DFT results

| Crystal | System | Theory | Remark | Core-hole screening contribution to the B 1s binding-energy shift with respect to substitutional B_Si with charge -1 [eV] |
|---|---|---|---|---|
| low quartz (SiO2) | Vac_O–B_Si pair, charge +1, atom: B with 3 O at 1.35 to 1.37 Å, part of the defect | r2SCAN ΔSCF | such values missed their lab check, which had only other elements | 0.14 |